Relaxed structures from a DFT study of these cases:
- the C-H pair (C off-centre on a vacant Ni site and interstitial H) in NiSi (Pnma); MnP type structure, 96-site supercell
- C off-centre on a vacant Ni site in NiSi (Pnma); MnP type structure, 96-site supercell
- interstitial H in NiSi (Pnma); MnP type structure, 96-site supercell

They can include metastable forms, forms that only their symmetry keeps from distorting, and reference structures, such as a clean host or a free molecule. Many lattices were held, and may come from another functional. Learned potentials proposed many of the starting structures, and made any amorphous part.

A supercell with C in place of Ni and interstitial H (1 C, 1 H, 47 Ni and 48 Si atoms), relaxed in r2SCAN:
97
Lattice="0 0 -11.1399 0 -10.0301 -5.5699 -10.2255 0 -5.5699" pbc="T T T"
Ni -10.19 -9.203 -21.239
Si -9.343 -9.188 -19.035
Si -9.265 -5.811 -19
Ni -7.725 -7.542 -18.453
Ni -5.164 -7.515 -17.771
Si -6.767 -9.194 -17.174
Si -6.798 -5.864 -17.201
Si -8.594 -7.524 -16.251
Si -3.477 -7.514 -16.268
H -4.992 -4.32 -16.241
Si -8.585 -4.155 -16.222
Si -8.593 -0.855 -16.225
Ni -5.077 -9.19 -15.703
Ni -10.188 -5.843 -15.667
Ni -10.177 -9.188 -15.647
Ni -5.101 -5.849 -15.631
Ni -10.208 -2.506 -15.644
C -5.819 -2.517 -15.121
Ni -7.623 -9.193 -14.974
Ni -2.514 -9.181 -15.018
Ni -2.501 -5.881 -14.969
Ni -7.65 -5.849 -14.979
Ni -7.8 -2.5 -14.878
Si -6.048 -7.53 -14.396
Si -0.897 -7.527 -14.391
Si -6.106 -0.803 -14.363
Si -6.142 -4.211 -14.315
Si -4.299 -2.511 -13.686
Si -4.182 -9.122 -13.533
Si -9.342 -5.863 -13.46
Si -4.199 -5.84 -13.453
Si -9.266 -9.242 -13.437
Si -9.402 -2.503 -13.382
Ni -7.723 -7.521 -12.87
Ni -2.585 -7.505 -12.885
Ni -2.629 -4.152 -12.912
Ni -2.632 -0.863 -12.912
Ni -7.776 -4.204 -12.808
Ni -7.756 -0.809 -12.827
Ni -5.163 -7.521 -12.201
Ni -0.05 -7.5 -12.196
Ni -0.017 -4.166 -12.179
Ni -5.171 -4.135 -12.224
Ni -5.169 -0.88 -12.237
Si -6.765 -9.21 -11.607
Si -1.649 -9.176 -11.591
Si -6.771 -5.856 -11.598
Si -1.644 -5.815 -11.63
Si -6.782 -2.504 -11.588
Si -1.654 -2.508 -11.608
Si -8.585 -7.533 -10.676
Si -3.478 -7.535 -10.693
Si -3.477 -4.166 -10.701
Si -3.483 -0.848 -10.703
Si -8.606 -4.178 -10.633
Si -8.6 -0.835 -10.646
Ni -5.079 -9.218 -10.078
Ni -10.171 -5.863 -10.072
Ni -5.076 -5.851 -10.125
Ni -10.198 -2.505 -10.08
Ni -5.071 -2.508 -10.071
Ni -7.648 -9.204 -9.405
Ni -2.505 -9.177 -9.399
Ni -7.622 -5.855 -9.398
Ni -2.51 -5.863 -9.446
Ni -7.602 -2.502 -9.383
Ni -2.535 -2.505 -9.398
Si -6.039 -7.528 -8.836
Si -0.899 -7.525 -8.826
Si -6.019 -4.196 -8.829
Si -0.928 -4.191 -8.823
Si -6.013 -0.813 -8.824
Si -0.937 -0.82 -8.822
Si -4.173 -5.925 -7.962
Si -4.207 -9.201 -7.893
Si -9.297 -2.507 -7.883
Si -4.206 -2.493 -7.835
Ni -2.583 -7.55 -7.318
Ni -2.599 -4.194 -7.321
Ni -2.608 -0.807 -7.318
Ni -7.614 -4.039 -7.196
Ni -7.627 -0.965 -7.206
Ni -5.096 -4.308 -6.695
Ni -5.107 -0.691 -6.688
Ni -0.039 -7.559 -6.628
Ni -0.069 -4.203 -6.599
Ni -0.067 -0.803 -6.601
Si -1.645 -9.235 -6.06
Si -1.644 -2.475 -6.064
Si -1.624 -5.894 -6.041
Si -6.241 -2.473 -5.839
Si -3.277 -4.21 -5.144
Si -3.468 -0.805 -5.124
Ni -2.504 -2.494 -3.882
Si -0.892 -4.179 -3.229
Si -0.899 -0.834 -3.234
Ni -0.022 -0.851 -1.042

A supercell with C in place of Ni and interstitial H (1 C, 1 H, 47 Ni and 48 Si atoms), relaxed in r2SCAN:
97
Lattice="0 0 -11.1399 0 -10.0301 -5.5699 -10.2255 0 -5.5699" pbc="T T T"
Ni -10.186 -9.189 -21.237
Si -9.329 -9.179 -19.029
Si -9.27 -5.819 -19.01
Ni -7.704 -7.518 -18.441
Ni -5.158 -7.527 -17.771
Si -6.761 -9.193 -17.171
Si -6.737 -5.825 -17.182
Si -3.486 -7.516 -16.258
Si -8.573 -7.517 -16.25
Si -8.607 -4.172 -16.214
Si -8.607 -0.843 -16.214
Ni -5.074 -9.213 -15.685
Ni -10.186 -5.856 -15.667
Ni -5.071 -5.814 -15.651
Ni -10.169 -9.175 -15.646
Ni -10.21 -2.508 -15.64
C -5.859 -2.508 -15.116
Ni -7.614 -9.195 -14.967
Ni -2.519 -9.182 -15.008
Ni -2.499 -5.888 -14.963
Ni -7.639 -5.846 -14.976
Ni -7.831 -2.508 -14.851
Si -6.028 -7.519 -14.41
Si -0.899 -7.528 -14.382
Si -6.101 -4.216 -14.356
Si -6.101 -0.8 -14.356
Si -4.293 -2.508 -13.677
Si -4.191 -9.155 -13.503
Si -9.329 -5.866 -13.459
Si -4.2 -5.846 -13.462
Si -9.27 -9.227 -13.44
Si -9.423 -2.508 -13.358
Ni -7.704 -7.527 -12.871
Ni -2.591 -7.515 -12.88
Ni -2.62 -4.166 -12.918
Ni -2.62 -0.849 -12.918
Ni -7.76 -4.21 -12.826
Ni -7.76 -0.805 -12.826
Ni -5.158 -7.518 -12.201
Ni -0.039 -7.5 -12.192
Ni -0.017 -4.173 -12.189
Ni -5.165 -4.135 -12.238
Ni -5.165 -0.88 -12.238
Si -6.737 -9.22 -11.612
Si -1.644 -9.172 -11.586
Si -6.761 -5.852 -11.601
Si -1.643 -5.827 -11.627
Si -6.788 -2.508 -11.604
Si -1.635 -2.508 -11.643
Si -8.573 -7.528 -10.68
Si -3.486 -7.529 -10.688
Si -3.466 -4.174 -10.72
Si -3.466 -0.841 -10.72
Si -8.603 -4.184 -10.645
Si -8.603 -0.831 -10.645
Ni -5.071 -9.232 -10.082
Ni -10.169 -5.87 -10.076
Ni -5.074 -5.833 -10.116
Ni -10.202 -2.508 -10.084
Ni -5.062 -2.508 -10.116
Ni -2.478 -2.508 -9.451
Ni -7.639 -9.199 -9.406
Ni -2.499 -9.158 -9.393
Ni -2.519 -5.863 -9.438
Ni -7.614 -5.85 -9.398
Ni -7.612 -2.508 -9.393
Si -6.028 -7.526 -8.84
Si -0.899 -7.518 -8.813
Si -6.015 -4.173 -8.824
Si -0.923 -4.207 -8.82
Si -6.015 -0.842 -8.824
Si -0.923 -0.808 -8.82
Si -4.128 -2.508 -7.98
Si -4.2 -9.199 -7.892
Si -4.191 -5.89 -7.933
Si -9.306 -2.508 -7.89
Ni -2.591 -7.53 -7.31
Ni -2.596 -4.204 -7.317
Ni -2.596 -0.811 -7.317
Ni -7.63 -4.062 -7.21
Ni -7.63 -0.953 -7.21
Ni -5.092 -4.223 -6.679
Ni -5.092 -0.792 -6.679
Ni -0.039 -7.545 -6.622
Ni -0.072 -4.214 -6.595
Ni -0.072 -0.801 -6.595
H -4.91 -2.508 -6.363
Si -1.643 -9.218 -6.057
Si -1.644 -5.873 -6.016
Si -1.67 -2.508 -6.044
Si -6.56 -2.508 -5.749
Si -3.432 -4.223 -5.103
Si -3.432 -0.792 -5.103
Ni -2.51 -2.508 -3.874
Si -0.898 -4.187 -3.246
Si -0.898 -0.828 -3.246
Ni -0.017 -0.842 -1.049

A supercell with C in place of Ni and interstitial H (1 C, 1 H, 47 Ni and 48 Si atoms), relaxed in r2SCAN:
97
Lattice="0 0 -11.1399 0 -10.0301 -5.5699 -10.2255 0 -5.5699" pbc="T T T"
Ni -10.186 -9.19 -21.24
Si -9.337 -9.186 -19.028
Si -9.26 -5.801 -19.003
Ni -7.717 -7.516 -18.445
Ni -5.161 -7.516 -17.774
Si -6.762 -9.177 -17.173
Si -6.766 -5.824 -17.179
Si -8.58 -7.517 -16.251
Si -3.474 -7.502 -16.272
Si -8.601 -4.163 -16.222
Si -8.601 -0.852 -16.222
Ni -5.072 -9.189 -15.703
Ni -10.186 -5.855 -15.67
Ni -5.075 -5.833 -15.652
Ni -10.171 -9.189 -15.648
C -5.844 -2.508 -15.129
Ni -7.619 -9.198 -14.976
Ni -2.513 -9.165 -15.022
Ni -2.498 -5.87 -14.969
Ni -7.647 -5.842 -14.972
Ni -7.836 -2.508 -14.856
Si -6.04 -7.52 -14.407
Si -0.892 -7.516 -14.391
Si -6.09 -4.226 -14.379
Si -6.09 -0.789 -14.379
Si -4.302 -2.508 -13.668
Si -4.177 -9.12 -13.537
Si -9.337 -5.86 -13.459
Si -4.201 -5.855 -13.466
Si -9.567 -2.508 -13.454
Si -9.26 -9.244 -13.433
H -7.73 -2.508 -13.186
Ni -7.717 -7.529 -12.875
Ni -2.58 -7.508 -12.888
Ni -2.634 -4.161 -12.91
Ni -2.634 -0.854 -12.91
Ni -7.739 -4.218 -12.816
Ni -7.739 -0.797 -12.816
Ni -5.161 -7.529 -12.204
Ni -0.039 -7.497 -12.197
Ni -0.026 -4.167 -12.182
Ni -5.167 -4.145 -12.238
Ni -5.167 -0.87 -12.238
Si -6.766 -9.221 -11.609
Si -1.64 -9.181 -11.594
Si -6.762 -5.868 -11.603
Si -1.642 -5.823 -11.634
Si -1.669 -2.508 -11.621
Si -6.726 -2.508 -11.51
Si -8.58 -7.528 -10.681
Si -3.474 -7.543 -10.702
Si -3.476 -4.175 -10.702
Si -3.476 -0.84 -10.702
Si -8.602 -4.171 -10.64
Si -8.602 -0.844 -10.64
Ni -5.075 -9.212 -10.082
Ni -10.171 -5.856 -10.078
Ni -5.072 -5.856 -10.133
Ni -10.205 -2.508 -10.083
Ni 0 -2.508 -10.092
Ni -5.04 -2.508 -10.043
Ni -2.513 -5.88 -9.452
Ni -7.647 -9.203 -9.402
Ni -2.498 -9.175 -9.399
Ni -7.619 -5.847 -9.406
Ni -7.595 -2.508 -9.367
Ni -2.537 -2.508 -9.399
Si -6.04 -7.525 -8.837
Si -0.892 -7.529 -8.821
Si -6.006 -4.205 -8.812
Si -0.96 -4.224 -8.842
Si -6.006 -0.81 -8.812
Si -0.96 -0.791 -8.842
Si -4.177 -5.925 -7.967
Si -4.201 -9.19 -7.897
Si -9.304 -2.508 -7.882
Si -4.201 -2.508 -7.811
Ni -2.58 -7.538 -7.318
Ni -2.605 -4.203 -7.312
Ni -2.605 -0.812 -7.312
Ni -7.616 -4.021 -7.187
Ni -7.616 -0.994 -7.187
Ni -5.095 -4.333 -6.686
Ni -5.095 -0.682 -6.686
Ni -0.039 -7.548 -6.627
Ni -0.066 -4.198 -6.605
Ni -0.066 -0.817 -6.605
Si -1.642 -9.222 -6.064
Si -1.64 -5.865 -6.024
Si -1.682 -2.508 -6.033
Si -6.147 -2.508 -5.853
Si -3.462 -4.212 -5.118
Si -3.462 -0.803 -5.118
Ni -2.521 -2.508 -3.873
Si -0.902 -4.178 -3.237
Si -0.902 -0.837 -3.237
Ni -0.026 -0.848 -1.042

A supercell with C in place of Ni and interstitial H (1 C, 1 H, 47 Ni and 48 Si atoms), relaxed in r2SCAN:
97
Lattice="0 0 -11.1399 0 -10.0301 -5.5699 -10.2255 0 -5.5699" pbc="T T T"
Ni -10.186 -9.204 -21.232
Si -9.339 -9.185 -19.025
Si -9.253 -5.813 -19.002
Ni -7.713 -7.523 -18.448
Ni -5.159 -7.517 -17.777
Si -6.759 -9.193 -17.182
Si -6.766 -5.83 -17.182
Si -8.578 -7.515 -16.26
Si -3.477 -7.511 -16.264
Si -8.591 -4.16 -16.218
Si -8.591 -0.855 -16.218
Ni -10.165 -9.163 -15.653
Ni -5.073 -9.199 -15.709
Ni -10.186 -5.841 -15.662
Ni -5.08 -5.831 -15.652
Ni -10.193 -2.508 -15.61
C -5.864 -2.508 -15.152
Ni -7.616 -9.189 -14.978
Ni -2.512 -9.188 -15.019
Ni -7.655 -5.857 -14.976
Ni -2.497 -5.873 -14.966
Ni -7.815 -2.508 -14.866
Si -6.033 -7.522 -14.409
Si -0.899 -7.53 -14.389
Si -6.14 -4.233 -14.38
Si -6.14 -0.783 -14.38
Si -4.415 -2.508 -13.781
Si -4.178 -9.127 -13.536
Si -9.339 -5.86 -13.455
Si -4.204 -5.844 -13.467
Si -9.253 -9.232 -13.432
Si -9.401 -2.508 -13.358
H -2.363 -2.508 -13.329
Ni -7.713 -7.522 -12.878
Ni -2.585 -7.507 -12.886
Ni -2.599 -4.177 -12.902
Ni -2.599 -0.839 -12.902
Ni -7.76 -4.207 -12.819
Ni -7.76 -0.808 -12.819
Ni -5.158 -4.115 -12.261
Ni -5.158 -0.9 -12.261
Ni -5.159 -7.528 -12.207
Ni -0.042 -7.496 -12.196
Ni -0.015 -4.169 -12.182
Si -6.766 -9.216 -11.612
Si -1.645 -9.175 -11.591
Si -6.759 -5.852 -11.612
Si -1.634 -5.828 -11.623
Si -6.785 -2.508 -11.59
Si -1.626 -2.508 -11.532
Si -8.578 -7.53 -10.69
Si -3.477 -7.535 -10.694
Si -3.483 -4.159 -10.703
Si -3.483 -0.856 -10.703
Si -8.601 -4.182 -10.639
Si -8.601 -0.833 -10.639
Ni -5.08 -9.214 -10.082
Ni -10.165 -5.882 -10.083
Ni -5.073 -5.846 -10.139
Ni -10.21 -2.508 -10.076
Ni -5.074 -2.508 -10.075
Ni -7.655 -9.188 -9.406
Ni -2.497 -9.172 -9.396
Ni -7.616 -5.856 -9.408
Ni -2.512 -5.857 -9.449
Ni -7.602 -2.508 -9.385
Ni -2.535 -2.508 -9.377
Si -6.033 -7.523 -8.839
Si -0.899 -7.515 -8.819
Si -6.014 -4.199 -8.822
Si -0.933 -4.197 -8.803
Si -6.014 -0.816 -8.822
Si -0.933 -0.818 -8.803
Si -4.178 -5.918 -7.966
Si -4.204 -9.202 -7.897
Si -9.307 -2.508 -7.888
Si -4.217 -2.508 -7.824
Ni -2.585 -7.538 -7.316
Ni -2.608 -4.196 -7.303
Ni -2.608 -0.819 -7.303
Ni -7.624 -4.033 -7.197
Ni -7.624 -0.982 -7.197
Ni -5.105 -4.325 -6.688
Ni -5.105 -0.69 -6.688
Ni -0.042 -7.549 -6.626
Ni -0.071 -4.208 -6.586
Ni -0.071 -0.807 -6.586
Si -1.634 -9.217 -6.053
Si -1.645 -5.87 -6.021
Si -1.665 -2.508 -6.044
Si -6.195 -2.508 -5.863
Si -3.466 -4.221 -5.119
Si -3.466 -0.794 -5.119
Ni -2.539 -2.508 -3.865
Si -0.869 -4.215 -3.254
Si -0.869 -0.8 -3.254
Ni -0.015 -0.846 -1.042

A supercell with C in place of Ni and interstitial H (1 C, 1 H, 47 Ni and 48 Si atoms), relaxed in r2SCAN:
97
Lattice="0 0 -11.1399 0 -10.0301 -5.5699 -10.2255 0 -5.5699" pbc="T T T"
Ni -10.183 -9.215 -21.232
Si -9.325 -9.205 -19.028
Si -9.325 -5.857 -19.034
Ni -7.712 -7.533 -18.442
Ni -5.154 -7.532 -17.768
Si -6.74 -5.854 -17.175
Si -6.772 -9.175 -17.145
Si -3.476 -7.51 -16.253
Si -8.569 -4.175 -16.276
Si -8.591 -7.506 -16.243
Ni -10.183 -9.189 -15.658
Ni -5.068 -9.174 -15.669
Ni -10.183 -5.83 -15.662
Ni -5.065 -5.803 -15.655
Ni -10.169 -2.508 -15.66
Ni -7.633 -9.17 -14.973
Ni -2.51 -9.173 -14.984
Ni -2.496 -5.878 -14.968
Ni -7.639 -5.822 -14.979
Ni -7.627 -2.508 -15.009
C -5.598 -2.508 -14.847
Si -6.032 -7.502 -14.404
Si -0.899 -7.533 -14.393
Si -6.043 -4.255 -14.303
Si -6.043 -0.76 -14.303
Si -9.325 -9.188 -13.464
Si -4.2 -9.163 -13.488
Si -9.325 -5.84 -13.458
Si -4.186 -5.849 -13.46
Si -9.314 -2.508 -13.456
Si -4.205 -2.508 -13.419
Ni -7.712 -7.512 -12.872
Ni -2.588 -7.52 -12.875
Ni -2.613 -4.174 -12.881
Ni -2.613 -0.841 -12.881
Ni -7.73 -4.195 -12.834
Ni -7.73 -0.82 -12.834
Ni -5.154 -7.513 -12.199
Ni -0.045 -7.524 -12.195
Ni -0.044 -4.166 -12.193
Ni -5.157 -4.211 -12.142
Ni -5.157 -0.804 -12.142
Si -6.74 -9.191 -11.605
Si -1.64 -9.197 -11.604
Si -6.772 -5.87 -11.575
Si -1.639 -5.844 -11.61
Si -6.75 -2.508 -11.593
Si -1.645 -2.508 -11.592
Si -8.591 -7.54 -10.673
Si -3.476 -7.535 -10.683
Si -3.461 -4.187 -10.659
Si -3.461 -0.828 -10.659
Si -8.593 -4.18 -10.648
Si -8.593 -0.835 -10.648
Ni -5.065 -9.242 -10.085
Ni -10.183 -5.856 -10.088
Ni -5.068 -5.871 -10.099
Ni -10.186 -2.508 -10.08
Ni -5.072 -2.508 -10.068
Ni -7.639 -9.223 -9.41
Ni -2.496 -9.167 -9.398
Ni -7.633 -5.875 -9.403
Ni -2.51 -5.872 -9.415
Ni -7.62 -2.508 -9.394
Ni -2.53 -2.508 -9.398
Si -6.032 -7.543 -8.834
Si -0.899 -7.512 -8.823
Si -6.023 -4.203 -8.839
Si -0.918 -4.173 -8.818
Si -6.023 -0.812 -8.839
Si -0.918 -0.842 -8.818
Si -4.186 -9.196 -7.89
Si -4.2 -5.882 -7.918
Si -9.295 -2.508 -7.885
Si -4.211 -2.508 -7.86
Ni -2.588 -7.525 -7.306
Ni -7.714 -4.22 -7.333
Ni -2.604 -4.187 -7.318
Ni -7.714 -0.795 -7.333
Ni -2.604 -0.828 -7.318
Ni -5.152 -4.225 -6.667
Ni -5.152 -0.79 -6.667
Ni -0.045 -7.521 -6.625
Ni -0.046 -4.167 -6.613
Ni -0.046 -0.848 -6.613
Si -6.742 -2.508 -6.162
Si -1.639 -9.201 -6.04
Si -1.64 -5.848 -6.034
Si -1.671 -2.508 -6.024
Si -3.436 -4.219 -5.132
Si -8.569 -0.84 -5.136
Si -3.436 -0.796 -5.132
H -5.088 -2.508 -4.661
Ni -2.494 -2.508 -3.849
Si -0.907 -4.179 -3.247
Si -0.907 -0.836 -3.247
Ni -0.044 -0.849 -1.053
